Compound & Space group & System & Theory & Result \\
\hline
Sr3Al3N5 & P-1 & temperature: 300 & Boltzmann equation in PBEsol & mean lattice thermal conductivity at 300 K by the Boltzmann equation in PBEsol 4.71 W/(m K); lattice thermal conductivity in its worst direction at 300 K by the Boltzmann equation in PBEsol 4.15 W/(m K); ratio of the best direction's lattice thermal conductivity to the worst's at 300 K by the Boltzmann equation in PBEsol 1.36; mean width of the phonons, as a share of their frequency, at 300 K by the Boltzmann equation in PBEsol 1.50 %; share of the lattice thermal conductivity that is tunnelling between modes at 300 K by the Boltzmann equation in PBEsol 8.00 % \\
YMoN3 & C2/c & - & a photodiode's simulation (drift-diffusion, with HSE06's gap and AMSET on r2SCAN's bands) & quantum efficiency at 355 nm 100 % \\
ZnBe$_2$S$_3$ & Fdd2, No. 43 & - & r2SCAN meta-GGA & net moment 0.00 μB/atom \\
LaRhIn2 & Cmcm & - & r2SCAN+rVV10 & energy of formation -0.77 eV/atom \\